hybrid DFT (HSE06) predicts that chalcopyrite BeP$_{2}$Sn has a theoretical smallest direct band-gap energy E$_{g}$,dir of 1.76 eV. hybrid DFT (HSE06) predicts that monoclinic AcAlCl$_{6}$ (P2$_{1}$/m, No. 11) has a theoretical smallest direct band-gap energy E$_{g}$,dir of 6.36 eV. hybrid DFT (HSE06) gives LiIn2AsSe2 (I-4m2) a theoretical smallest direct band-gap energy E$_{g}$,dir of 1.46 eV. hybrid DFT (HSE06) predicts that HfSnO4 (Cmmm) has a theoretical smallest direct band-gap energy E$_{g}$,dir of 4.15 eV, a D$_{calc}$ of 8.11 g/cm3 and a decomposition energy (negative if stable) of 23 meV per atom. hybrid DFT (HSE06) gives cubic AgCs$_{2}$I$_{6}$Sb (Fm-3m, No. 225) a theoretical smallest direct band-gap energy E$_{g}$,dir of 2.02 eV. hybrid DFT (HSE06) gives orthorhombic Li$_{2}$MgSe$_{4}$Si (Pmn2$_{1}$, No. 31) a theoretical smallest direct band-gap energy E$_{g}$,dir of 3.54 eV. hybrid DFT (HSE06) predicts that tetragonal AlBCu$_{2}$S$_{4}$ (I-4, No. 82) has a theoretical smallest direct band-gap energy E$_{g}$,dir of 2.98 eV. hybrid DFT (HSE06) gives triclinic Lu$_{3}$Se$_{5}$TeY (P1, No. 1) a theoretical smallest direct band-gap energy E$_{g}$,dir of 2.29 eV. DFT (r2SCAN) predicts that perovskite BiO$_{3}$Rh has a theoretical smallest direct band-gap energy E$_{g}$,dir of 0.89 eV. r²SCANh predicts that orthorhombic Cs$_{3}$S$_{4}$Ta (Pnma, No. 62) has a theoretical smallest direct band-gap energy E$_{g}$,dir of 3.94 eV, a D$_{calc}$ of 4.00 g/cm3 and a decomposition energy (negative if stable) of -227 meV per atom. hybrid DFT (HSE06) predicts that tetragonal CsI$_{6}$KSn (I-4, No. 82) has a theoretical smallest direct band-gap energy E$_{g}$,dir of 1.33 eV. Experiment gives BaF6Th (phase not stated) a density of 6.7 g/cm³. hybrid DFT (HSE06) predicts that hexagonal BaF$_{6}$Th (P-6m2, No. 187) has a theoretical smallest direct band-gap energy E$_{g}$,dir of 7.70 eV, a theoretical band gap with SOC of 7.52 eV, a D$_{calc}$ of 6.63 g/cm3 and a decomposition energy (negative if stable) of 111 meV per atom. hybrid DFT (HSE06) predicts that rhombohedral CaF$_{6}$Li$_{2}$Sr (R3, No. 146) has a theoretical smallest direct band-gap energy E$_{g}$,dir of 9.43 eV, a D$_{calc}$ of 3.58 g/cm3 and a decomposition energy (negative if stable) of 77 meV per atom. hybrid DFT (HSE06) predicts that hexagonal Hg$_{2}$IN (P6$_{3}$/mmc, No. 194) has a theoretical smallest direct band-gap energy E$_{g}$,dir of 1.82 eV. hybrid DFT (HSE06) predicts that trigonal Al$_{4}$C$_{4}$Hf (P-3m1, No. 164) has a theoretical smallest direct band-gap energy E$_{g}$,dir of 1.35 eV. DFT (r2SCAN) gives LuYSeF4 (R3m) a theoretical smallest direct band-gap energy E$_{g}$,dir of 3.88 eV.